DFT results

HSE06@PBE gives Ga₂AlSb₃ [I4̄m2, no. 119] (-3% equibiaxial strain in (001), other strain components zero) a calculated min. direct gap of 1.451 eV.
rSCAN gives ordered In₀.₅Al₀.₅N [P4̄m2, no. 115] a calculated min. direct gap of 1.572 eV. In the lab, In0.5Al0.5N (alloy, wurtzite, P63mc) shows an optical gap of 2.56 eV (film, sputtered on sapphire, degenerate n-type 10^20-10^21 cm-3, Burstein-Moss shifted).
GGA-PBE gives ordered Mg₀.₃₇₅Zn₀.₆₂₅O [Pm, no. 6] a calculated min. direct gap of 1.534 eV.
HSE predicts that Pb₂SnTiO₆ [Fm3̄m, no. 225] (at 4.5 GPa) has a calculated min. direct gap of 4.288 eV.
HSE06@PBE predicts that SnC (tin carbide) [P6₃mc, no. 186] (+2% (0001) biaxial strain) has a calculated min. direct gap of 1.330 eV.
HSEsol gives GeSi9 [I-4] (-0.8% biaxial strain in the (001) plane) a calculated min. direct gap of 1.664 eV.
r²SCAN gives YSc₂Ga₂N₅ [R3̄m, no. 166] a calculated min. direct gap of 1.970 eV.
GGA-PBE gives wurtzite aluminum nitride [P6₃mc, no. 186] a calculated min. direct gap of 4.010 eV. In the lab, AlN (P63mc) shows a band gap of 6.2 eV (wurtzite, 298 K).
PBE0 predicts that Li6NBr3 [Fm-3m] has a calculated min. direct gap of 4.287 eV.
GGA-PBE predicts that CdS (cadmium sulfide) [P6₃mc, no. 186] has a calculated min. direct gap of 1.071 eV. In experiments on CdS (zincblende, F-43m), the band gap is 2.4 eV (300 K, direct).
HSE gives RbNbO₃ (rubidium niobate) [Amm2, no. 38] (lattice parameters set to KNbO₃ values) a calculated min. direct gap of 3.941 eV.
HSE gives InAlAsSb [Pmm2] a calculated min. direct gap of 0.759 eV.
HSE predicts that Sb2S3 [R-3m] (-1.2% biaxial strain in the (0001) plane) has a calculated min. direct gap of 0.583 eV. Measurements on unstrained Sb2S3 (Pnma) find a smallest direct gap of 1.72 eV (single crystal, optical absorption).
HSE06@PBE gives Sb2SSeI2 [Pmn21] a calculated min. direct gap of 2.140 eV.
HSE06@PBE gives ordered CdTe₀.₇₅Se₀.₂₅ [P4̄3m, no. 215] (sheared by +1.8% between the [001] and [110] axes) a calculated min. direct gap of 1.278 eV.
AM05 predicts that ordered Ca₀.₅Sr₀.₅SnO₃ [P4/mmm, no. 123] has a calculated min. direct gap of 1.794 eV.
B3PW91 predicts that CuAu-ordered CuInTe2 [P-4m2] has a calculated min. direct gap of 0.698 eV. As measured, CuInTe2 (I-42d) has a band gap of 0.96 eV.
HSE06@PBE predicts that SnCaHf₂O₆ [Pmm2, no. 25] (at 6 GPa) has a calculated min. direct gap of 4.031 eV.
GGA-PBE gives ScGaN2 [R-3m] a calculated min. direct gap of 2.623 eV.
PBE0@PBE gives ordered In₄Sn₀.₅Si₀.₅O₈ [P1̄, no. 2] (at 6 GPa) a calculated min. direct gap of 3.586 eV.
GGA-PBEsol gives GeSc₂Se₄ [I4̄m2, no. 119] a calculated min. direct gap of 0.577 eV.
HSE predicts that ordered ScIn₀.₅Ga₀.₅S₃ [Cm, no. 8] (+2% (001) biaxial strain) has a calculated min. direct gap of 2.745 eV.
rev-vdW-DF2 gives monoclinic indium monoselenide a calculated min. direct gap of 1.009 eV. Experiment gives InSe (rhombohedral, R3m) a smallest direct gap of 1.35 eV.
GFN1-xTB (tight binding) gives ordered W₀.₂₅Mo₀.₇₅S₂ [P6̄m2, no. 187] (remark: doubtful: it relaxed to a cell whose proportions differ from the given one's by over 8%) a calculated min. direct gap of 0.885 eV.